Simulation summary

A Zn atom (bonded to 4 O; 2.37 Å from the defect) at interstitial H (charge -1; as a hydroxyl; nearest metals Zn at 2.3 Å, Zn at 2.4 Å, Zn at 2.6 Å, Ga at 2.6 Å and Zn at 2.6 Å) in Ga-Zn-O in the amorphous phase (Ga:Zn at. ratio 1:5) was studied in LAK on r2SCAN geometries (remark: such values missed their lab check; a learned potential made the glass; metals trap two of the electrons, and in HSE06 such forms are almost never as stable as charge +1; includes a lasting rearrangement of the glass), where its QCC C_Q for Zn-67 equals 16.5 MHz.
Within DD-PBE0 on HSE06 geometries, a vacancy of Ga next to interstitial H in zinc-blende GaP (F-43m) (charge 0, spin 1, about C3v symmetry) is found to have a total spin-up minus spin-down population of the Ga atoms of 0.18 electrons, a total spin-up minus spin-down population of the H atoms of 0.04 electrons and a total spin-up minus spin-down population of the P atoms of 1.78 electrons.
The reaction Ga(OCH3)2* + F* + CH3OH(g) → Ga(OCH3)3* + HF(g) at the added Ga atom (originally bonded to 6 F) on GaF$_{3}$(01$\bar{1}$2) plus one GaF$_{3}$ unit (simulation cell with a 2.01 nm² cross-section parallel to the surface) was studied in RPBE//r2SCAN+rVV10 (remark: not checked against measurements), where its ligand uptake energy (negative = exothermic) equals 0.21 eV.
an isolated slab with 6 metal-atom layers built from bulk ferroelectric Pca21 HfO$_{2}$ in the (111) orientation (polar axis [001], adsorbed species: OH⁻ (positive face) and H⁺ (negative face), 1 each per 45 Å²) was studied in r2SCAN+rVV10 (remark: not checked against measurements), where its mean metal–OH distance for OH bonded to 2 metal atoms at the positive polar face equals 2.25 Å and its average QTAIM charge of OH with 2 cation neighbors at the surface with positive polarization charge equals -0.69 e.
polar orthorhombic ZrO$_{2}$ (space group Pca2_1) with 3.12% of the cations replaced by Al and 1.56% of the anions replaced by H (fully relaxed, one Zr$_{31}$AlO$_{63}$H SQS, uniform switching through the tetragonal P4_2/nmc structure) was studied in HSE06 on r2SCAN+rVV10 geometries (remark: not checked against measurements), where its ΔE$_{sw}$ (switching barrier) equals 34.3 meV per formula unit.
An O atom (neighbours Ga at 1.91 Å (which has 5 O), In at 2.12 Å (6 O), In at 2.22 Å (6 O), In at 2.45 Å (6 O)) in In-Ga-Zn oxide (amorphous, 3:2:1 metal atomic ratio) (melt-quench model no. 7, without defects) was studied in DFT (r2SCAN) (remark: not checked against measurements; a learned potential made the glass), where its initial-state O 1s core-level shift (CLS) from the mean O binding energy in the defect-free film equals -0.12 eV.
Within DFT (r2SCAN), a Ga atom (with a share of the trapped electrons; neighbours O at 1.84, 1.87 and 1.88 Å; nearest metal In at 2.64 Å; 1.71 Å from the defect) at an O vacancy with one H 2.3 Å away (charge -1; as H on metal; the missing O was bonded to 1 In and 2 Ga; the metals nearest to the vacant site are Ga at 1.7 Å, In at 1.7 Å, Ga at 2.2 Å, Zn at 3.2 Å and In at 3.2 Å) in In-Ga-Zn oxide (amorphous, 2:1:1 metal atomic ratio) (remark: not checked against measurements; a learned potential made the glass; it may ionize in a larger cell; metals trap two of the electrons, and in HSE06 such forms are almost never as stable as charge +1; without the cell's charged background, about 0.2 eV higher per unit of positive charge; with the core hole its sign may differ) is found to have an initial-state Ga 1s core-level shift (CLS) from the mean Ga binding energy in the defect-free film of 0.20 eV and an initial-state ΔBE(Ga 1s) vs. the same atom without the defect of 0.13 eV.
Within LAK on r2SCAN geometries, an In atom (bonded to 5 O; 3.17 Å from the defect) at interstitial H (charge -1; as a hydroxyl; nearest metals Zn at 2.4 Å, Zn at 2.5 Å, Zn at 2.7 Å, Zn at 2.8 Å and In at 2.8 Å) in amorphous In-Zn oxide (In:Zn = 1:5) (remark: such values missed their lab check, which had only other elements; a learned potential made the glass; it may ionize in a larger cell; metals trap two of the electrons, and in HSE06 such forms are almost never as stable as charge +1; includes a lasting rearrangement of the glass) is found to have a ¹¹⁵In C_Q of -215 MHz.
aqueous Si-N bond rupture in the Si(OSiH$_{3}$)$_{3}$-NHSiH$_{3}$ cluster model of Si oxynitride with H$_{2}$PO$_{4}$⁻ as the etching species (associative pathway, 3 additional explicit waters, etchant concentration 1 mol/L) was studied in PBE0-D3(BJ)/SMD//B3LYP-D4 (remark: this method missed its lab check; the change with temperature is unreliable; ωB97M-V's Si-N barriers are far below those from measured etch rates), where its lg(k/s⁻¹) per bond from Eyring theory at 80 °C and c(etchant) = 1 mol/L equals 2.2 and its lg(k/s⁻¹) per bond from Eyring theory at 160 °C and c(etchant) = 1 mol/L equals 2.0.
the reaction Rh(EtCp)(CO)2* → Rh(cyclo[C(CHCH3)CHCHCHCH])(CO)2* + H* on Rh(111) precovered with 10.2 O per nm² (1.57 nm² of surface per periodic cell) was studied in harmonic transition-state theory on rev-vdW-DF2 (remark: this method missed its lab check on clean surfaces' barriers; the barrier may be far too high, as the path may not begin at the reactant's lowest pose; may be too fast, as any rise to the separated fragments isn't counted), where its log10 k$_{f}$(200 °C) in s⁻¹ equals -0.6, its log10 k$_{f}$(300 °C) in s⁻¹ equals 1.8, its log10 k$_{f}$(400 °C) in s⁻¹ equals 3.5 and its log10 of the probability of reaction per impinging gas molecule at 300 °C, provided the layer does not block it equals 0.0.
Within r2SCAN+rVV10, one triplet O2 molecule in non-crystalline Nb$_{2}$O$_{5}$ (at one cell's bottleneck, in a ring of 7 Nb and 7 O atoms, centred 2.05 Å from the nearest atom of the undisturbed glass, closest contact O to O 2.31 Å) (remark: a learned potential made the glass; bonds of the glass change; the search can miss sites where the gas takes an electron or reacts) is found to have a distance covered in the barrier-crossing hop of 4.9 Å, a largest net host-atom displacement for the hop across the barrier of 0.6 Å, a saddle-point energy of that single hop relative to its higher-energy endpoint (lower-precision settings) of 0.18 eV and a diffusion barrier of that individual hop from its more stable site, with coarser settings of 0.95 eV.
Ge dissolved in niobium trialuminide (NbAl$_{3}$) (I4/mmm) (element-rich limits at μ$_{i}$ = μ$_{i}$(pure element) or where a vacancy formation energy reaches zero, other compounds neglected) was studied in RPBE on r2SCAN geometries (remark: the same calculation in r2SCAN missed its lab check), where its Nb-rich equilibrium activation enthalpy of diffusion via V_Al, with its most stable site as the zero of energy equals 2.19 eV and its equilibrium activation energy for diffusion by the Al vacancy mechanism, relative to its most stable site (Al-rich limit) equals 2.74 eV.
Within PBE0-D3(BJ)/SMD//B3LYP-D4, the aqueous cleavage of the Si-O bond of Si(OH)3-OSi(CH3)3 (a cluster model of a silylated oxide or low-k film) by HF2⁻ (3 further explicit waters, etchant at 1 mol/L, associative path) (remark: this method missed its lab check) is found to have a complexation free energy at 25 °C (reactant complex minus separated reactants) of 5.9 kJ mol⁻¹, a G(TS1) − G(separated reactants) for Si–F bond formation with H transfer at 25 °C of 90.8 kJ mol⁻¹, a free energy ΔG of the reaction intermediate referenced to infinitely separated reactants (adduct, 25 °C) of 49.3 kJ mol⁻¹ and a relative free energy of the product complex (PC) at 25 °C, with the sum of the isolated reactants set to zero of 6.6 kJ mol⁻¹.
RuCl₂(CO)₃ on the CH₃CH(CH₂)CH₃-modified RuAl(100) slab (aluminum termination, initial CH₃CH(CH₂)CH₃ surface density 1.9 per nm²) (lateral cell area: 1.07 nm²) was studied in rev-vdW-DF2 (remark: this method missed its lab check on clean surfaces; it may split as it lands), where its E$_{ad}$ (negative = bound) equals -4.39 eV.
the reaction SiHCl3* → SiHCl2* + Cl* on Si-terminated IrSi(011) (axes b < a < c) precovered with 3.8 PF3 per nm² (1.57 nm² cell) was studied in harmonic transition-state theory on RPBE//rev-vdW-DF2 (remark: a lower path, on which other bonds change too, may exist; may be too fast, as any rise to the separated fragments isn't counted), where its log10 of the probability of reaction per impinging gas molecule at 300 °C, provided the layer does not block it equals -25.3.
Within DFT (r2SCAN), an O atom (bonded to 3 In and 1 Zn; 3.82 Å from the defect) at an O vacancy holding one H (charge -1; as H on metal; the missing O was bonded to 1 In and 3 Zn; nearest metals Zn at 1.9 Å, Zn at 2.1 Å, Zn at 2.1 Å, In at 2.2 Å and Zn at 3.1 Å) in In-Zn-O in the amorphous phase (In:Zn at. ratio 1:3) (remark: such values missed their lab check; a learned potential made the glass; it may ionize in a larger cell; metals trap two of the electrons, and in HSE06 such forms are almost never as stable as charge +1) is found to have a NQCC C_Q for ¹⁷O of 4.08 MHz and a quadrupolar asymmetry parameter η$_{Q}$ of 0.11.
the aqueous [V(NH$_{3}$)(H$_{2}$O)$_{5}$]³⁺/²⁺ couple was studied in ωB97M-V/SMD//B3LYP-D4 with no outer waters and a literature proton hydration energy (remark: this method missed its lab check; the method's mean absolute error on like measurements is 0.49 V), where its standard half-cell reduction potential versus SHE equals 0.66 V.
Within RPBE//rev-vdW-DF2, the reaction Hf(CH3)2Cp2(g) + 1/2 Si2H6(g) → HfSi(s) + 2 CpH(g) + 1/2 C2H4(g) + 1/2 H2(g) + CH4(g) (remark: this method missed its lab check, putting depositions too far uphill) is found to have a ΔE$_{rxn}$ (electronic) of -0.09 eV, a Gibbs free energy of reaction at 200 °C and 1 bar partial pressure of each gas of -1.62 eV, a Gibbs free energy of reaction at 300 °C and 1 bar partial pressure of each gas of -1.94 eV and a Gibbs free energy of reaction at 400 °C and 1 bar partial pressure of each gas of -2.25 eV.
Within HSE06 on r2SCAN+rVV10 geometries, the non-polar Pbcn phase of HfO$_{2}$ with 6.25% of the cations replaced by La and 6.25% by Ta (coherent with the (001) plane of the polar phase at -2% biaxial strain, in its own most stable orientation, one SQS supercell (Hf$_{28}$La$_{2}$Ta$_{2}$O$_{64}$)) (remark: not checked against measurements) is found to have a ΔE$_{HOMO}$ relative to the polar Pca2_1 film, aligned at the anions of -0.33 eV and a CBO with respect to the polar Pca21 film, aligned at the anions of 0.15 eV.
Gd on the Zn site in MgZnSe$_{2}$ (P$\bar{4}$m2) (alloy with ordered site occupancies) was studied in DD-RSH-CAM (remark: the carriers may be the host's own; a further charge may be stable; this method missed its lab check), where its maximum stable charge state equals 1 e.
N on O's site next to Ta on Zr's site in monoclinic ZrO2 (P21/c) (charge 0, on the O site with 4 Zr at 2.15 to 2.27 Å, atom: N with 1 Ta at 1.98 Å, 3 Zr at 2.18 to 2.29 Å and 1 O at 2.57 Å, part of the defect) was studied in DFT (r2SCAN), where its QTAIM atomic charge of N in the ground state equals -1.61 e.
A vacant In site neighboring Se on the P site in cubic indium phosphide (F$\bar{4}$3m) (charge -1, spin 1/2, about Cs symmetry, nucleus: P with 3 In at 2.55 Å, with the most spin) was studied in PBEsol on HSE06 geometries, where its spin-up minus spin-down electron count in the atom's Voronoi cell equals 0.571 electrons.
the exchange reaction RuH(O)F$_{3}$(g) + SiH$_{4}$(g) → RuH$_{2}$(O)F$_{2}$(g) + SiH$_{3}$F(g) was studied in ωB97X-D3(BJ) (remark: a species has a lower, rearranged form), where its r(Ru–H) for the bond formed in the first product equals 1.57 Å, its Mayer bond order of the new Ru-H bond in the first product equals 0.88 and its Hirshfeld atomic charge of ruthenium in product 1 equals 0.75 e.
Within DFT (r2SCAN), the Si→Sb substitution at the coincident-site-lattice interface of C54 TiSi$_{2}$(001) and TaN(0001) (WC type, Ta-terminated) (substituting on the most open Si site, one solute atom per 1.38 nm², matched at 7:19 surface cells, rotated by 4.2°, TaN strained by -1.2% and -1.8%, with a the shortest axis and c the longest) (remark: not checked against measurements; an idealized interface, with no sites tried inside the TaN; the host has moments that may be an artifact) is found to have an E$_{seg}$ relative to a substitutional site in bulk TiSi$_{2}$ (negative if bound) of -0.23 eV.